Simulation summary

With r2SCAN meta-GGA, we obtain for monoclinic H2 Na1 Nb1 O4 (Pc, no. 7) a density of 3.66 g/cm³, an energy above competing phases of 62 meV/atom and a cohesive energy of 4.99 eV/atom.
Calculations on tetragonal Ba2 Na1 Po4 Tl1 (I$\bar{4}$2m, no. 121) with r²SCAN+rVV10 (remark: without LO-TO splitting) yield a highest zone-center phonon of 134 cm⁻¹.